DFT results

HSE03 run on SrMg6In6 (space group C2/m), neutral Mg vacancy (site 2 of 2), 26-atom cell finished: D(E) averaged from about 0.4 eV below to about 0.4 eV above EF = 0.388 states/eV per atom
PBEsol run on Cu2SO5 (space group C2/m), F substituting for O (site 3 of 4), 1 in 20 finished: D(E) averaged from about 0.4 eV below to about 0.4 eV above EF = 0.316 states/eV per atom, spin polarization ratio near the Fermi energy = -29.28 %, total spin moment ms of the cell = 3.004 Bohr magnetons, largest local spin magnetic moment μ_spin = 0.510 Bohr magnetons
HSE12s run on tetragonal CaPt2AlGe (space group P4/nmm) finished: D(E) averaged from about 0.4 eV below to about 0.4 eV above EF = 0.449 states/eV per atom
HISS run on Y4AsSe3 (space group Pm-3m) finished: D(E) averaged from about 0.4 eV below to about 0.4 eV above EF = 0.387 states/eV per atom
r²SCAN+SOC run on monoclinic Cu3AsSSe3 (space group Cm), germanium-for-arsenic substitution, 1 in every 4 substituted finished: D(E) averaged from about 0.4 eV below to about 0.4 eV above EF = 0.352 states/eV per atom
HSE06 run on monoclinic Ta4WC2N3 (space group Cm), neutral antisite carbon on the nitrogen sublattice (site 1 of 3), periodic cell with 30 atoms finished: D(E) averaged from about 0.4 eV below to about 0.4 eV above EF = 0.308 states/eV per atom
rSCAN run on hexagonal tungsten mononitride (space group P-6m2) finished: D(E) averaged from about 0.4 eV below to about 0.4 eV above EF = 0.523 states/eV per atom
GAM run on cubic BaCaAu2 (space group Fm-3m), neutral antisite calcium on the gold sublattice, periodic cell with 32 atoms finished: D(E) averaged from about 0.4 eV below to about 0.4 eV above EF = 0.660 states/eV per atom
MS-PBEl run on orthorhombic Pt7Cu5 (space group Pmm2), cobalt-for-platinum substitution (site 5 of 5), 14.3% Co-doped finished: D(E) averaged from about 0.4 eV below to about 0.4 eV above EF = 0.637 states/eV per atom, spin polarization ratio near the Fermi energy = -10.49 %, total spin moment ms of the cell = 2.463 Bohr magnetons, largest local spin magnetic moment μ_spin = 2.097 Bohr magnetons
HSE03 run on ZrCrB (space group P4/nmm), neutral Zr vacancy, 24-atom cell finished: D(E) averaged from about 0.4 eV below to about 0.4 eV above EF = 0.443 states/eV per atom, spin polarization ratio near the Fermi energy = 1.43 %, largest local spin magnetic moment μ_spin = 0.212 Bohr magnetons
r²SCAN run on Hf2TiPt9 (space group P4/mmm) finished: D(E) averaged from about 0.4 eV below to about 0.4 eV above EF = 0.378 states/eV per atom
HSE12s run on cubic GdAgCu4 (space group F-43m), neutral hydrogen interstitial, periodic cell with 24 atoms finished: D(E) averaged from about 0.4 eV below to about 0.4 eV above EF = 0.335 states/eV per atom, spin polarization ratio near the Fermi energy = -11.24 %, total spin moment ms of the cell = 29.19 Bohr magnetons
r²SCAN run on hexagonal Ti2AlN (space group P6_3/mmc), chromium-for-titanium substitution, 1 in every 16 substituted finished: D(E) averaged from about 0.4 eV below to about 0.4 eV above EF = 0.418 states/eV per atom, spin polarization ratio near the Fermi energy = -1.02 %, total spin moment ms of the cell = 1.496 Bohr magnetons, largest local spin magnetic moment μ_spin = 2.161 Bohr magnetons
r²SCAN run on hexagonal aluminium diboride (space group P6/mmm), hafnium-for-aluminum substitution, 1 in every 18 substituted finished: D(E) averaged from about 0.4 eV below to about 0.4 eV above EF = 0.104 states/eV per atom
PBEsol run on tetragonal ScRu2Ge2 (space group I4/mmm) finished: D(E) averaged from about 0.4 eV below to about 0.4 eV above EF = 0.586 states/eV per atom
r²SCAN run on orthorhombic La2Zn4SnGe3 (space group C222), silicon-for-germanium substitution (4-fold site), 1 in every 9 substituted finished: D(E) averaged from about 0.4 eV below to about 0.4 eV above EF = 0.366 states/eV per atom
HISS run on AuIn3SnSb (space group Pmm2) finished: D(E) averaged from about 0.4 eV below to about 0.4 eV above EF = 0.418 states/eV per atom
r²SCAN run on hexagonal MoIr3 (space group P6_3/mmc), zirconium-for-iridium substitution, 8.33% Zr-doped finished: D(E) averaged from about 0.4 eV below to about 0.4 eV above EF = 0.655 states/eV per atom
HISS run on monoclinic Sn5Te6 (space group C2/m), selenium-for-tellurium substitution (site 1 of 3), 1 in every 18 substituted finished: D(E) averaged from about 0.4 eV below to about 0.4 eV above EF = 0.423 states/eV per atom
GFN1-xTB (tight binding) run on trigonal TiPt2S2Se4 (space group P-3m1) (remark: doubtful: it relaxed to a cell whose proportions differ from the given one's by over 8%) finished: D(E) averaged from about 0.4 eV below to about 0.4 eV above EF = 1.008 states/eV per atom
HISS run on trigonal La3Pd2NiSn3 (space group P31m), gallium-for-tin substitution, 1 in every 9 substituted finished: D(E) averaged from about 0.4 eV below to about 0.4 eV above EF = 0.263 states/eV per atom
HSE06 run on orthorhombic Rh4ScSn7 (space group Immm), near pair finished: D(E) averaged from about 0.4 eV below to about 0.4 eV above EF = 0.319 states/eV per atom
vdW-DF3-opt1 run on Ta3B2 (space group P4/mbm) finished: D(E) averaged from about 0.4 eV below to about 0.4 eV above EF = 0.289 states/eV per atom
WC run on B20 NiSi (space group P213) finished: D(E) averaged from about 0.4 eV below to about 0.4 eV above EF = 0.350 states/eV per atom